Simulation summary

* gold adatom defect on an unsupported 2H-MoS2 monolayer with 4% in-plane biaxial tensile strain: rev-vdW-DF2 (remark: not checked against measurements) ΔHf(q = 0) vs fcc Au 2.43 eV
* Mn on W's site beside a vacancy of Se in free-standing monolayer 2H-WSe2: rev-vdW-DF2 (remark: its spin or shape changed in this method; a lower bound, as the guest's own compounds aren't counted; not checked against measurements) W-rich formation energy for charge state q = 0, with manganese supplied from α-Mn 2.55 eV, Se-rich formation energy for charge state q = 0, with manganese supplied from α-Mn 1.81 eV
* Mo-substitutional Ge in freestanding ML 2H-MoSe2: rev-vdW-DF2 (remark: not checked against measurements) formation energy when neutral (from diamond-structure Ge and bcc Mo) 4.28 eV
* (CN)_S in free-standing monolayer 2H-WS2: HSE06 hybrid DFT (remark: not checked against measurements) formation energy when neutral (from graphite, N2 gas and α-S) 4.07 eV
* Te-substitutional N in freestanding ML 2H-WTe2: HSE06 hybrid DFT (remark: a lower bound, as the guest's own compounds aren't counted; not checked against measurements) E_f (q = 0, W-rich, μ_N from N2 gas) 0.70 eV, E_f (q = 0, Te-rich, μ_N from N2 gas) 0.89 eV
* substitutional Ti on the Mo site with an adjacent H adatom in freestanding single-layer 2H-MoTe2: r2SCAN+rVV10 (remark: the same atoms are lower as another defect; a lower bound, as the guest's own compounds aren't counted; not checked against measurements) formation energy in the neutral charge state (Mo-rich limit, μ_Ti from hcp Ti, μ_H from H2 gas) -0.14 eV, formation energy in the neutral charge state (Te-rich limit, μ_Ti from hcp Ti, μ_H from H2 gas) -0.80 eV
* beryllium on the boron site in freestanding monolayer h-BN: HSE06 hybrid DFT (remark: depends on the cell's size; a lower bound, as the guest's own compounds aren't counted; not checked against measurements) E_f(q = 0), B-rich, μ_Be = μ(hcp Be) 3.97 eV, E_f(q = 0), N-rich, μ_Be = μ(hcp Be) 1.30 eV
* Na_Sn in free-standing monolayer 1T-SnS2: r2SCAN+rVV10 (remark: the same atoms are lower as another defect; a lower bound, as the guest's own compounds aren't counted; not checked against measurements) formation energy of the neutral defect, Sn-rich, relative to body-centred cubic Na 2.18 eV, formation energy of the neutral defect, S-rich, relative to body-centred cubic Na 0.80 eV
* O_Se defect in a free-standing InSe monolayer: r2SCAN+rVV10 (remark: a lower bound, as the guest's own compounds aren't counted; not checked against measurements) E_f (q = 0, In-rich, μ_O from O2 gas) -2.27 eV, E_f (q = 0, Se-rich, μ_O from O2 gas) -1.07 eV
* Sn_Hf in free-standing monolayer 1T-HfS2: rev-vdW-DF2 (remark: not checked against measurements) formation energy when neutral (from α-Sn and hcp Hf) 4.12 eV
* Te-site vacancy in a freestanding two-dimensional GaTe monolayer: rev-vdW-DF2 (remark: not checked against measurements) ΔHf (neutral, Δμ_Te = 0, bulk Te reference) 2.12 eV, defect formation energy in the neutral charge state, Ga-rich limit 1.55 eV, defect formation energy in the neutral charge state, Te-rich limit 2.12 eV
* an adatom of Cl on free-standing monolayer antimonene (buckled honeycomb): r2SCAN+rVV10 (remark: not checked against measurements) formation energy for charge state q = 0, with Cl2 gas as the source -0.71 eV